Calculated properties

HSE06 ΔSCF on r²SCAN+rVV10 geometries gives a surface O atom (bonded to 2 Si, and to Al of the adsorbate; 0.9 Å below the adsorbate-free surface's top heavy atom) beside reacted AlMe2Cl (split into CH3AlCl (on O) and CH3 (on Si)) on amorphous SiO2 with 4.1 F per nm² (coverage 0.69 per nm²) (remark: its lab check passed, but had no case like this; one small patch, and a learned potential made the glass; the surface is metastable, as it has a lower form; other products may be lower) an O 1s core ionization energy (relative to the vacuum level of the surface with no adsorbate, calibrated using one experimental peak) of 540.00 eV and an O 1s core-level shift with respect to the substrate line of 1.19 eV.
PBEsol ΔSCF on r²SCAN+rVV10 geometries predicts that an O atom (in a molecule with no bond to the surface; bonded to Ru; one of 4 alike) of intact adsorbed RuO4 on a-Al$_2$O$_3$ (7.2 OH/nm²) (coverage = 0.90/nm2) (remark: its lab check passed, but had no case like this; one small patch, and a learned potential made the glass; the surface is metastable, as it has a lower form; less sure, as electrons probably drifted into a level that the hole pulls down; a charge-transfer final state, so the main line may lie higher) has an O 1s core ionization energy (relative to the vacuum level of the surface with no adsorbate, calibrated using one experimental peak) of 536.76 eV and an O 1s core-level shift with respect to the substrate line of 0.71 eV.
r²SCAN ΔSCF on r²SCAN+rVV10 geometries gives an O atom (in C4H10AlO; bonded to C and Al, and to Rh of the surface) of reacted AlMe2(OiPr) (split into C4H10AlO (on Rh) and CH3 (on Rh)) on bare Rh(111) slab (coverage = 1.01/nm2) (remark: its lab check passed, but had no case like this; other products may be lower) an O 1s BE (vs. E$_F$, one-point calibration to experiment) of 530.93 eV.
r²SCAN ΔSCF on r²SCAN+rVV10 geometries gives an O atom (in CO; bonded to C, and to W of the surface) of reacted CO2 (split into CO (on W) and O (on W)) on bare W(110) (coverage 0.88 per nm²) (remark: its lab check passed, but had no case like this; other products may be lower) an O 1s BE (vs. E$_F$, one-point calibration to experiment) of 531.04 eV.
PBEsol ΔSCF on r²SCAN+rVV10 geometries gives a surface O atom (bonded to H and Si, and to B of the adsorbate; donating an H bond to O; 0.1 Å below the adsorbate-free surface's top heavy atom) beside intact adsorbed BCl3 on (2×1)-reconstructed Si(100) surface with one Si–OH and one Si–H per dimer, all Si–OH on the same side of the row (coverage = 0.85/nm2) (remark: its lab check passed, but had no case like this; at best metastable, as a reacted form is lower) an O 1s core ionization energy (relative to the vacuum level of the surface with no adsorbate, calibrated using one experimental peak) of 538.11 eV.
r²SCAN ΔSCF on r²SCAN+rVV10 geometries predicts that a surface O atom (bonded to 3 Hf, and to C of the adsorbate; 1.5 Å below the adsorbate-free surface's top heavy atom) beside intact adsorbed CO2 on hydroxylated monoclinic HfO$_2$($\bar{1}$11) surface (2.3 terminal OH/nm², 2.3 bridging OH/nm²) (coverage = 0.76/nm2) (remark: its lab check passed, but had no case like this; at best metastable, as a reacted form is lower) has an O 1s core ionization energy (relative to the vacuum level of the surface with no adsorbate, calibrated using one experimental peak) of 537.25 eV, an O 1s core-level shift with respect to the substrate line of 2.05 eV, an initial-state contribution to the O 1s core-level shift relative to the substrate peak of 1.27 eV and a ΔBE_final(O 1s) vs. substrate peak of 0.78 eV.
RPBE ΔSCF on r²SCAN+rVV10 geometries gives an O atom (in CO; bonded to C) of reacted COS (split into CO (on Ru) and S (on Ru)) on 0.25 ML O(hcp)/Ru(0001)-(2×2) (coverage = 0.99/nm2) (remark: its lab check passed, but had no case like this; other products may be lower) an O 1s BE (vs. E$_F$, one-point calibration to experiment) of 531.83 eV.
PBEsol ΔSCF on r²SCAN+rVV10 geometries gives a surface O atom (bonded to 3 Ti, and to Hf of the adsorbate; 0.5 Å below the adsorbate-free surface's top heavy atom) beside the adsorbed product of the step HfCl4 → HfCl3* + Cl* on bare TiO$_2$ anatase (101) surface (coverage = 0.86/nm2) (remark: its lab check passed, but had no case like this; the product may have lower forms) an O 1s core ionization energy (relative to the vacuum level of the surface with no adsorbate, calibrated using one experimental peak) of 536.10 eV and an O 1s core-level shift with respect to the substrate line of 0.43 eV.
PBEsol ΔSCF on r²SCAN+rVV10 geometries gives a surface O atom (bonded to 3 Y, and to Si of the adsorbate; level with the adsorbate-free surface's top heavy atom) beside the adsorbed product of the step O-H* + SiMe3(NMe2) → O-SiMe3* + HNMe2 on hydroxylated bixbyite Y2O3(111), with 3.1 bridging OH per nm² (coverage 0.52 per nm²) (remark: its lab check passed, but had no case like this; the product may have lower forms) an O 1s core ionization energy (relative to the vacuum level of the surface with no adsorbate, calibrated using one experimental peak) of 534.55 eV and an O 1s core-level shift with respect to the substrate line of 1.41 eV.
r²SCAN ΔSCF on r²SCAN+rVV10 geometries gives an O atom (bonded to C, and to Ru of the surface; one of 2 alike) of intact adsorbed Co(CO)3(NO) on clean (110)-oriented RuAl surface (coverage = 1.00/nm2) (remark: its lab check passed, but had no case like this; at best metastable, as a reacted form is lower) an O 1s BE (vs. E$_F$, one-point calibration to experiment) of 530.85 eV.
LAK ΔSCF on r²SCAN geometries predicts that an O atom (bonded to 2 W at 2.03 to 2.17 Å and 2 Zr at 2.13 to 2.20 Å; 2.4 Å from the defect's centre; 1.5 Å outside the electrode's outer plane that the polarization points towards) at interstitial H (0.4 Å outside the electrode's outer plane that the polarization points towards) in a stack of orthorhombic Hf0.5Zr0.5O2 between W(001) electrodes with 6.0 more O per nm² (remark: atoms' shifts narrowly missed their lab check; one small model of the interface; the stack has a lower, rebuilt form; the oxide's binding energies are probably too high) has an O 1s BE (vs. E$_F$, calibrated to one measured line) of 530.68 eV.
r²SCAN ΔSCF on r²SCAN+rVV10 geometries predicts that an O atom (bonded to H and C, and to Mo of the surface) of intact adsorbed HCOOH on bare Mo(110) slab (coverage = 0.89/nm2) has an O 1s BE (vs. E$_F$, one-point calibration to experiment) of 533.18 eV.
r²SCAN ΔSCF on r²SCAN+rVV10 geometries predicts that a surface O atom (bonded to Ir, and to C of the adsorbate; 0.9 Å above the adsorbate-free surface's top heavy atom) beside reacted HCHO (split into CHO (on Ir and O) and H (on Ir)) on Ir(111), with a quarter layer of O in fcc hollows (2×2) (coverage 0.98 per nm²) (remark: other products may be lower) has an O 1s BE (vs. E$_F$, one-point calibration to experiment) of 531.36 eV.
HSE06 ΔSCF on r²SCAN+rVV10 geometries predicts that a surface O atom (bonded to 3 Zn, and to Hf of the adsorbate; 0.1 Å below the adsorbate-free surface's top heavy atom) beside the adsorbed product of the step Hf(NMe2)4 → Hf(NMe2)3* + NMe2* on bare wurtzite ZnO(10$\bar{1}$0) surface (coverage = 0.75/nm2) (remark: its lab check passed, but had no case like this; the product may have lower forms) has an O 1s core ionization energy (relative to the vacuum level of the surface with no adsorbate, calibrated using one experimental peak) of 535.29 eV and an O 1s core-level shift with respect to the substrate line of -0.08 eV.
r²SCAN ΔSCF on r²SCAN+rVV10 geometries gives an O atom (bonded to C) of intact adsorbed CoCp(CO)2 on clean amorphous InGaZnO$_4$ (coverage = 0.86/nm2) (remark: its lab check passed, but had no case like this; one small patch, and a learned potential made the glass; a bond of the surface opens) an O 1s core ionization energy (relative to the vacuum level of the surface with no adsorbate, calibrated using one experimental peak) of 539.17 eV, an O 1s core-level shift with respect to the substrate line of 3.13 eV, an initial-state contribution to the O 1s core-level shift relative to the substrate peak of 2.27 eV and a ΔBE_final(O 1s) vs. substrate peak of 0.86 eV.
HSE06 ΔSCF on r²SCAN+rVV10 geometries gives an O atom (bonded to C and Sn; one of 4 alike) of gaseous tetramethoxotin (Sn(OMe)4) (free molecule) an O 1s ionization potential (IP, relative to vacuum, aligned to one experimental line) of 537.40 eV and an E$_B$(O 1s) − E$_B$(O 1s of O bonded to 2 H in gas-phase H$_2$O) of -2.50 eV.